{"formula": "FeRhSe2", "sg": "P-4m2", "case": "sheet, 2 layers", "xc": "DFT-LDA", "E_vac − EF [eV]": 4.27}
{"formula": "HfSn4S6Se4", "sg": "P3m1", "case": "neutral S vacancy (site 4 of 6), 45-atom cell", "xc": "HISS+SOC", "calculated largest energy gap near the Fermi level [eV]": 1.117, "calculated highest occupied to lowest unoccupied eigenvalue gap [eV]": 1.117}
{"formula": "SnGe₂SiSe₇S", "sg": "P1, #1", "xc": "r2SCAN meta-GGA", "Debye temperature ΘD from the average sound velocity [K]": 186.0}
{"formula": "ordered ZrIn₀.₅Al₀.₅", "sg": "I4̄m2, #119", "case": "(100) facet, film 8.3 angstroms in thickness", "xc": "HSE06 hybrid DFT", "average DOS within approximately ±0.2 eV of the Fermi level [states/eV per atom]": 0.594}
{"formula": "Ir₄P₅N₃", "sg": "P1, #1", "xc": "DFT (PBEsol)", "remark": "doubtful: the gap is so narrow that the bands may be inverted", "conduction-band effective mass [m_0]": 1.32}
{"formula": "NiAgCu₄", "sg": "P3̄m1, #164", "case": "(112̄0) facet, film 7.8 angstroms in thickness", "xc": "DFT (PBEsol)", "remark": "doubtful: two programs disagree under PBEsol", "largest atomic spin magnetic moment [μB]": 0.412}
{"formula": "La₁₀N₂O₄Se₇S", "sg": "Cm, #8", "xc": "SevenNet-0 (machine-learned potential)", "V/N [A^3/atom]": 23.8}
{"formula": "Ir3Co4", "sg": "R3m", "xc": "DFT (PBEsol)", "remark": "without LO-TO splitting", "highest optical phonon frequency at Γ [1/cm]": 286}
{"formula": "LaZn₂GaGe", "sg": "Imm2, #44", "case": "(010) facet, film 6.4 angstroms in thickness", "xc": "DFT-LDA", "E_vac − EF [eV]": 4.19}
{"formula": "YScRhNi", "sg": "F4̄3m, #216", "case": "Zr-for-Sc substitution (ZrSc), substituted fraction x = 1/8", "xc": "r2SCAN+SOC", "average DOS within approximately ±0.4 eV of the Fermi level [states/eV per atom]": 0.613}
{"formula": "Mg₄Pb₄TeS₃Se₄", "sg": "P1, #1", "xc": "r2SCANh", "remark": "doubtful: it includes the strain energy of another functional's geometry", "mixing enthalpy with respect to C2/m MgPbSSe and C2/m MgPbTeSe [meV atom⁻¹]": 10.47}
{"formula": "Sc₄CoZnGa₂", "sg": "R3̄m, #166", "case": "neutral Zn-on-Co antisite defect (ZnCo), 32-atom host supercell, chemical potentials taken from the elemental phases", "xc": "r2SCAN+rVV10", "formation enthalpy [eV]": -0.10}
{"formula": "SnPtO₄", "sg": "P2/m, #10", "case": "neutral Sn-site vacancy (VSn), 24-atom host supercell, chemical potentials taken from the elemental phases", "xc": "BLYP", "remark": "doubtful: it includes the strain energy of another functional's geometry", "formation enthalpy [eV]": 6.35}
{"formula": "HfCu₈In₃", "sg": "Cm, #8", "xc": "r2SCAN meta-GGA", "average DOS within approximately ±0.4 eV of the Fermi level [states/eV per atom]": 0.260}
{"formula": "HfAsP", "sg": "P4/nmm, #129", "case": "(100) facet, film 3.6 angstroms in thickness", "xc": "r2SCAN+SOC", "remark": "doubtful: it includes the strain energy of another functional's geometry", "specific surface energy [J/m2]": 0.79}
{"formula": "Ni₃Fe", "sg": "P4/mmm, #123", "case": "(110) facet, film 3.5 angstroms in thickness", "xc": "HSE12s", "average DOS within approximately ±0.2 eV of the Fermi level [states/eV per atom]": 0.191, "spin polarization near the Fermi level [%]": 43.63, "largest atomic spin magnetic moment [μB]": 3.434}